DFT results

compound, symmetry, method, result
Fe₃IrP₂, No. 26, DFT (r2SCAN), mean Bader basin volume (Fe) 9.5 Å³; mean Bader basin volume (Ir) 15.7 Å³; mean Bader basin volume (P) 12.4 Å³
Ag₂Bi, No. 227, DFT (r2SCAN), mean Bader basin volume (Ag) 19.0 Å³; mean Bader basin volume (Bi) 27.1 Å³
Br₆CsTl₃, No. 14, r²SCAN+rVV10, mean Bader basin volume (Cs) 39.5 Å³; mean Bader basin volume (Tl) 28.6 Å³; mean Bader basin volume (Br) 38.6 Å³
CuNbNiZn, No. 99, DFT (r2SCAN), mean Bader basin volume (Nb) 14.4 Å³; mean Bader basin volume (Ni) 13.0 Å³; mean Bader basin volume (Cu) 13.6 Å³; mean Bader basin volume (Zn) 11.8 Å³
La2Pt, Cmc21, DFT (r2SCAN), mean Bader basin volume (La) 27.7 Å³; mean Bader basin volume (Pt) 35.1 Å³
CaGe₄Ir₂, No. 62, DFT (r2SCAN), mean Bader basin volume (Ca) 12.3 Å³; mean Bader basin volume (Ir) 21.7 Å³; mean Bader basin volume (Ge) 16.2 Å³
Ba₄Br₄Si, No. 12, r²SCAN+rVV10, mean Bader basin volume (Ba) 30.5 Å³; mean Bader basin volume (Si) 52.4 Å³; mean Bader basin volume (Br) 40.5 Å³
trigonal B₇FMn₃O₁₃ boracite, -, r²SCAN+U, mean Bader basin volume (Mn) 12.1 Å³; mean Bader basin volume (B) 1.2 Å³; mean Bader basin volume (O) 12.8 Å³; mean Bader basin volume (F) 16.9 Å³
Br₂Cl₄Rb₂U, No. 12, r²SCAN+U, mean Bader basin volume (Rb) 30.6 Å³; mean Bader basin volume (U) 19.1 Å³; mean Bader basin volume (Br) 42.4 Å³; mean Bader basin volume (Cl) 35.9 Å³
LaMgZn₅, No. 62, DFT (r2SCAN), mean Bader basin volume (La) 23.0 Å³; mean Bader basin volume (Mg) 7.0 Å³; mean Bader basin volume (Zn) 19.4 Å³
RuCu5Zn6, Immm, DFT (r2SCAN), mean Bader basin volume (Ru) 16.9 Å³; mean Bader basin volume (Cu) 12.6 Å³; mean Bader basin volume (Zn) 12.0 Å³
Ga₃IrLa₄, No. 25, DFT (r2SCAN), mean Bader basin volume (La) 25.5 Å³; mean Bader basin volume (Ir) 30.5 Å³; mean Bader basin volume (Ga) 27.3 Å³